{"compound": "w-aluminum nitride", "system": "lithium-titanium pair (Li_Al–Ti_Al), charge -2, spin 1/2, about Cs symmetry, nucleus: N with 3 Al at 1.85 to 1.89 Å and 1 Ti at 2.03 Å, 2.03 Å from the atom with the most spin, mean of 2 alike", "method": "hybrid DFT (HSE06)", "isotropic ¹⁴N hfcc [MHz]": -2.14, "¹⁴N anisotropic hyperfine constant b (A∥ = a + 2b) [MHz]": 1.03, "¹⁴N nuclear quadrupole coupling constant [MHz]": -0.59, "nuclear quadrupole coupling asymmetry η": 0.77, "net spin within the atom's Voronoi cell [electrons]": 0.022, "Ns↑ − Ns↓ in the atom's PAW sphere [electrons]": -0.001}
{"compound": "wurtzite GaN", "space_group": "P63mc", "system": "Al on Ga's site next to Zn on Ga's site, charge 0, spin 1/2, about C1 symmetry, nucleus: N with 3 Ga at 1.91 to 1.95 Å and 1 Zn at 1.98 Å, 3.34 Å from the atom with the most spin", "method": "DD-PBE0 on HSE06 geometries", "isotropic ¹⁴N hfcc [MHz]": 1.53, "¹⁴N anisotropic hyperfine constant b (A∥ = a + 2b) [MHz]": 2.90, "net spin within the atom's Voronoi cell [electrons]": 0.053}
{"compound": "h-BN", "space_group": "P63/mmc", "system": "Al on B's site next to Be on B's site, at the measured lattice, charge +1, spin 1, about C1 symmetry, nucleus: N with 2 B at 1.42 to 1.44 Å and 1 Al at 1.78 Å, 2.83 Å from the atom with the most spin", "method": "r2SCAN on HSE06 geometries", "remark": "in a test radical the isotropic part was over 25% off the all-electron value", "isotropic ¹⁴N hfcc [MHz]": 4.84, "¹⁴N anisotropic hyperfine constant b (A∥ = a + 2b) [MHz]": 4.68}